Computed values

crystal  symmetry  system  functional  remark  result
amorphous oxide of Ga and Zn in the atomic ratio 5:1  -  O atom (bonded to 3 Ga; 2.95 Å from the defect) at an O vacancy holding one H (charge -1; as H on metal; the missing O was bonded to 3 Ga; nearest metals Ga at 1.5 Å, Ga at 1.7 Å, Ga at 2.1 Å, Ga at 3.2 Å and Ga at 3.4 Å)  LAK on r²SCAN geometries  such values missed their lab check; a learned potential made the glass; metals trap two of the electrons, and in HSE06 such forms are almost never as stable as charge +1  quadrupole coupling C_Q of ¹⁷O 5.89 MHz
Ce-doped o-ZrO₂ (Pca2₁) at 12.5% of the cation sites, with the dopants layered in successive adjacent cation planes perpendicular to b  -  Zr₂₈Ce₄O₆₄ simulation cell under stress-free conditions, homogeneous 180° switching with the roles of the ferroelectric and spacer layers reversed  r²SCAN+rVV10  -  mean travel of the anions relative to the cations 0.512 Å; effective charge of an anion over its travel -1.96 e
amorphous phase of In-Ga-Zn-O with 3:1:1 cation stoichiometry  -  O atom (neighbours Zn at 1.91 Å (which has 4 O), In at 2.02 Å (6 O), In at 2.03 Å (6 O)), quenched sample no. 1, free of defects, convolved with a 1 eV broadening function, energies calibrated on the observed peak of ZnO  r²SCAN with half a core hole  such values missed their lab check; a learned potential made the glass  onset of the O K-edge absorption (where the cross-section reaches 0.25 Mb) 531.42 eV; centroid of the O K-edge absorption (over 528 to 548 eV) 538.87 eV; peak energy of the O K-edge absorption (1st of 4 peaks) 533.9 eV; peak energy of the O K-edge absorption (2nd of 4 peaks) 536.8 eV; peak energy of the O K-edge absorption (3rd of 4 peaks) 540.7 eV; peak energy of the O K-edge absorption (4th of 4 peaks) 546.3 eV
the aqueous equilibrium [MoO3(OH)]⁻ + C3H6O3 ⇌ [MoO2(C3H4O3)(OH)(H2O)]⁻  -  ligand, in any protonation state: L-lactate  LC-ωPBE-D3(BJ)/SMD//B3LYP-D4 with no outer waters  not checked against measurements, and ωB97M-V/SMD's mean absolute error on binding constants is 8.1 log units  log10 of the equilibrium constant at 25 °C 1.5
Co  P63/mmc  cleavage through a sheet of Fe on Co sites in the (0001) plane, 4.78 Fe per nm² or 1 per 4 primitive cells of the plane, neutral cell, cut between atomic planes 1.98 Å apart  RPBE on rescaled PBEsol geometries  not checked against measurements  change in the rigid work of separation per Fe atom (from the pure crystal's) -0.02 eV; peak traction (in rigid separation, estimated at PBEsol's peak opening) 28.7 GPa; relative change in the peak traction (from the pure crystal's, estimated at PBEsol's peak opening) -0.7 %
CoP3  Im-3  -  rev-vdW-DF2  not checked against measurements  harmonic enthalpy of formation at 298 K (from solid Co and black phosphorus) -0.534 eV/atom
InGaZnO₄ in the amorphous phase  -  O atom (bonded to 1 Ga and 2 Zn; 1.81 Å from the defect) at interstitial H (charge +1; as a hydroxyl; nearest metals Zn at 2.3 Å, Zn at 2.6 Å, Zn at 2.6 Å, Zn at 2.7 Å and Ga at 2.8 Å)  r2SCAN meta-GGA  such values missed their lab check; a learned potential made the glass; the sign means little, as η is near 1  quadrupole coupling C_Q of ¹⁷O -5.08 MHz; field-gradient asymmetry η 0.96
ZnO (space group P63mc) with 1.39% Si occupancy of the Zn sites (5.9×10²⁰ Si atoms per cm³)  -  periodically doped with neutral impurities, r2SCAN cell parameters from before doping, excluding SOC  r2SCAN meta-GGA  not checked against measurements  Fermi level above the conduction band edge (undoped host with as many electrons in rigid bands) 1.216 eV; density of states at the Fermi level (undoped host with as many electrons in rigid bands) 2e+21 per eV per cm³
8-formula-unit anatase TiO₂ cell containing 1 Sr_Ti and 2 F_O  -  minimum-energy configuration among those examined, no residual stress, sp. gr. P4̄2m, anatase parent-cell axes (a ≤ b), monodomain at constant strain and 0 K  r²SCAN+rVV10 with PBEsol's Born charges and ε∞  this method missed its lab check  mean static permittivity 37.6; static permittivity along a 45.5; static permittivity along b 45.5; static permittivity along c 21.7
amorphous TiO2 with 4.1 OH per nm²  -  reaction O-H* + MoCl5 → O-MoCl4* + HCl at a full inhibitor layer of butanethiol (bound by BuSH + OH* → C4H9S* + H2O; 2.7 per nm²), 1.46 nm² cell  HSE06-D3(BJ)//r²SCAN+rVV10  not checked against measurements; one patch of a glass that a learned potential made; other bonds change too  reaction energy (from the separated reactants to the separated products) -0.10 eV
1L-MoS₂ on polar 1L-Ga₂S₃ (α-In₂Se₃ type)  -  cells: 2×2 on √3×√3, twist: 30°, polar layer: strained to match, dipole toward MoS₂, fourfold side at the interface  r²SCAN+rVV10  not checked against measurements  valence band offset (MoS2's edge minus the polar layer's) -0.253 eV; valence band edge of MoS2 relative to the vacuum below the polar layer -7.526 eV; conduction band offset (MoS2's edge minus the polar layer's) -0.670 eV; conduction band edge of MoS2 relative to the vacuum below the polar layer -5.838 eV
polar Pca2₁ phase of HfO₂ with 6.25 cat.% Sc and compensating vacancies on 1.56% of O sites  -  (001) film biaxially strained by -3%, one Hf₃₀Sc₂O₆₃ SQS, P reversal in 32 f.u., lowest path found, path unconstrained  r2SCAN meta-GGA  not checked against measurements; the path passes a structure below both polar states  switching barrier 25.4 meV per formula unit
the reaction CO* → C* + O* on Mo(321)  -  -  RPBE//rev-vdW-DF2  -  activation barrier from the adsorbed reactant 0.62 eV; energy of the transition state relative to the gas-phase reactant -0.97 eV
substitutional I on one Al site 4.0 Å below the Al-terminated Al₃Ta(110) surface  -  -  r²SCAN+rVV10 on rescaled rev-vdW-DF2 geometries  the same calculation in rev-vdW-DF2 missed its lab check on pure metals  substitution energy (I taken from gaseous HI minus ½ H2, Al returned to solid Al) 4.95 eV
t-ZrO₂:Ca (P42/nmc) with 9.38% Ca on the cation sublattice and 4.69% charge-compensating V_O on the O sublattice  -  zero stress, one Zr₂₉Ca₃O₆₁ special quasirandom structure (SQS)  HSE06 hybrid DFT  not checked against measurements; the tetragonal cell is distorted, and is tetragonal only on average  calculated band gap (counting any defect levels) 5.65 eV
S-doped β-Ga₂O₃ (C2/m, 5.56% of O sites substituted, 3.2×10²¹ cm⁻³)  -  periodic array of neutral dopants, site beside 3 Ga (1 of them tetrahedral), at the undoped r2SCAN lattice, no spin-orbit coupling  TASK on r²SCAN geometries  not checked against measurements  dopant scattering potential for electrons (rms matrix element times cell volume, between states 0.87 Å⁻¹ apart and 1.74 eV from the band edge) 8 eV Å³